Computed values

As₁₀Te₃ in R3̄m, no. 166, neutral point defect V_As (site 1 of 5), 52 atoms/cell by r2SCAN+D3(BJ) → mean radial displacement of the defect's first coordination shell (positive outward) 0.060 Å, greatest distance moved by any host atom 0.452 Å
NiCu3 in P4/mmm, (110) surface, 8.8 Å film by DFT (PBEsol) → mean density of states in a window of roughly ±0.2 eV centred on E_F 0.694 states/eV per atom
Zn₃Mg₂SSe₄(100) in Imm2, no. 44, 8.0 Å thin film by hybrid DFT (HSE06) → E_surf 0.41 J m-2
CsRbTlSb in Imm2 by DFT (r2SCAN) → calculated band-gap energy 0.18 eV
SnLi₂S₃ in Cc, no. 9 by SevenNet-0 (machine-learned potential) → Debye temperature derived from elastic moduli 247.7 K
IrTiHf₂O₈(100) in Cmm2, no. 35, 10.0 Å thin film by DFT (r2SCAN) → mean density of states in a window of roughly ±0.2 eV centred on E_F 0.278 states/eV per atom, degree of spin polarisation around E_F -54.77 %, maximum atom-resolved spin moment 0.863 μ_B
Zr3Te in P4/mmm, (110) surface, 7.8 Å film by SCAN+rVV10 (remark: doubtful: it includes the strain energy of another functional's geometry) → E_surf 1.52 J m-2
AlSc₃O₆ in C2/m, no. 12, neutral point defect V_Sc (6-fold site), 40 atoms/cell by DFT (PBEsol) → calculated max. energy gap near E_F 3.392 eV, calculated gap between the highest occupied and lowest unoccupied levels 0.000 eV
Ca2ZnO3 in Immm by MACE-MPA-0 (machine-learned potential) (remark: without LO-TO splitting) → highest optical phonon frequency at Γ 448 cm⁻¹
Zn₅Mg₃S₈ in P3m1, no. 156, point defect As_S (site 5 of 8), 1 in every 24 substituted by DFT (r2SCAN) → substitution energy E_sub 3.77 eV
Fr3LuF6 in I4/m, neutral F vacancy (4-fold site), 30-atom cell by r2SCANh → calculated max. energy gap near E_F 4.998 eV, calculated gap between the highest occupied and lowest unoccupied levels 0.898 eV, total spin magnetic moment of the cell 1 μ_B, maximum atom-resolved spin moment 0.038 μ_B
Zn₅CdS₂Se₄ in P1, no. 1, point defect Fe_Zn (site 5 of 5), 1 in every 10 substituted by DFT (r2SCAN) → substitution energy E_sub 1.13 eV
Mg3Hg2Se5 in I-4m2 by PET-OMAD-S (machine-learned potential) → V/N 27.2 Å³ per atom
AgCsTeCl₆(112̄0) in P312, no. 149, 10.4 Å thin film by DFT (LDA) → E_vac − E_CBM 4.75 eV
SnFe₅ in P3̄m1, no. 164, neutral point defect V_Fe (next to 11 Fe and 3 Sn), 36 atoms/cell by DFT (PBEsol) → mean density of states in a window of roughly ±0.4 eV centred on E_F 0.834 states/eV per atom, degree of spin polarisation around E_F -22.26 %, total spin magnetic moment of the cell 65.37 μ_B, maximum atom-resolved spin moment 2.710 μ_B
SrBa(311) in Fd3̄m, no. 227, 11.5 Å thin film by hybrid DFT (HSE06) → workfunction 2.40 eV
W₃NbS₆Se₂ in Imm2, no. 44, point defect Mo_W (next to 6 S), 1 in every 6 substituted by vdW-DF3-opt2 (remark: doubtful: it includes the strain energy of another functional's geometry) → substitution energy E_sub -0.22 eV
Zr₄C₃P(112̄0) in R3̄m, no. 166, 8.4 Å thin film by r2SCAN+SOC → mean density of states in a window of roughly ±0.2 eV centred on E_F 0.283 states/eV per atom
AuCu8 in I4/mmm by EAM (force field) → V/N 12.3 Å³ per atom
YLa₇O₁₂ in Pm, no. 6 by hybrid DFT (HSE06) → calculated band-gap energy 3.76 eV
hexagonal close-packed aluminum, point defect Ge_Al, with 1.39% germanium by DFT (PBEsol) (remark: doubtful) → mean density of states in a window of roughly ±0.4 eV centred on E_F 0.479 states/eV per atom
Mo₃CsS₃ in P6₃/m, no. 176, point defect Ti_Mo, 1 in every 12 substituted by DFT (PBEsol) → cell length a 9.238 Å, length of lattice vector c 4.417 Å, average distance from the impurity site to the 10 nearest atoms 2.649 Å, change in cell volume per atom 0.192 %
In₃AsS₃(010) in Cm, no. 8, 4.0 Å thin film by DFT (PBEsol) → calculated band-gap energy 1.48 eV
Y2Cu6Al in P-3m1 by DFT (r2SCAN) → cell length a 5.384 Å, length of lattice vector c 5.703 Å, ρ_calc 6.798 g/cm^3, average nearest-neighbor distance 2.566 Å, shortest interatomic distance 2.459 Å